According to LAK on r²SCAN geometries, an In atom (bonded to 5 O; 3.27 Å from the defect) at an O vacancy with one H 2.5 Å away (charge -1; as H on metal; the missing O was bonded to 3 In and 1 Ga; the metals nearest to the vacant site are Ga at 1.6 Å, In at 2.1 Å, In at 2.2 Å, In at 2.4 Å and In at 3.6 Å) in amorphous In-Ga-Zn-O (In:Ga:Zn = 10:1:1) (remark: such values missed their lab check, which had only other elements; a learned potential made the glass; the structure isn't a minimum in HSE06; metals trap two of the electrons, and in HSE06 such forms are almost never as stable as charge +1) has a quadrupole coupling constant C_Q of ¹¹⁵In of 158 MHz.
According to r2SCAN, an In atom (bonded to 5 O and 1 H; to 5 O without the defect; 2.26 Å from the defect) at interstitial H (charge -1; as H on metal; nearest metals Zn at 1.7 Å, In at 1.9 Å, In at 2.3 Å, In at 3.1 Å and In at 3.4 Å) in amorphous In-Zn oxide (In:Zn = 5:1) (remark: such values missed their lab check, which had only other elements; a learned potential made the glass; usually not the lowest form at this charge) has a quadrupole coupling constant C_Q of ¹¹⁵In of 192 MHz and an electric-field-gradient (EFG) asymmetry η of 0.27.
At the LAK on r²SCAN geometries level, an In atom (bonded to 6 O at 2.16 to 2.24 Å) in amorphous In-Ga oxide (In:Ga = 1:1) (defect-free, quenched sample 6) (remark: such values missed their lab check, which had only other elements; a learned potential made the glass; the sign means little, as η is near 1) shows a quadrupole coupling constant C_Q of ¹¹⁵In of -82 MHz.
According to LAK on r²SCAN geometries, an In atom (bonded to 6 O at 2.06 to 2.46 Å) in a-In-Zn-O (cation ratio In:Zn = 1:2) (quenched structure 7, no defects) (remark: such values missed their lab check, which had only other elements; a learned potential made the glass) has a quadrupole coupling constant C_Q of ¹¹⁵In of -268 MHz.